tetragonal Ga4 Ir1 Zn1 (space group I4/mcm), neutral zinc-on-gallium antisite (ZnGa), 24-atom cell by TM => N(E) within ~0.4 eV of E$_{F}$ 0.420 states/eV per atom
Au3Sn2Sb2 (space group C2/m), (110) surface, 8.1 Å film by vdW-DF3-opt1 => calculated bandgap 0.00 eV
Nb8CuNi3Al12 (space group R-3m) by SOGGA (remark: doubtful: it includes the strain energy of another functional's geometry) => enthalpy of mixing ΔH$_{mix}$ from the R$\bar{3}$m end members Nb$_{2}$CuAl$_{3}$ and Nb$_{2}$NiAl$_{3}$ 0.714 meV atom⁻¹
(110) cubic Fe1 Li1 Nb1 Sn1 surface (space group F$\bar{4}$3m), 8.6 Å film by DFT (r2SCAN) => surface formation energy 1.44 J m⁻²
(010) monoclinic Ge2 Sb2 Se1 Te4 surface (space group Cm), 11.8 Å film by PET-OMat-S (machine-learned potential) => surface formation energy 0.05 J m⁻²
MgCdHgZnS4 (space group I-4) by SOGGA => v$_{t}$ (polycrystal) 2.019 km/s, Debye temperature Θ$_{D}$ from the average sound velocity 239.4 K
cubic Al2 Pd1 (space group Fm$\bar{3}$m), titanium atom occupying an aluminum lattice site (TiAl), 1 in 32 by hybrid DFT (HSE06) (remark: doubtful) => N(E) within ~0.4 eV of E$_{F}$ 0.319 states/eV per atom
Mn2AlO6, (10-10) film, about 8 Å thick (on the ordered crystal's own axes), with Cr for the outermost Mn by PBEsol+DMFT => calculated bandgap 0.69 eV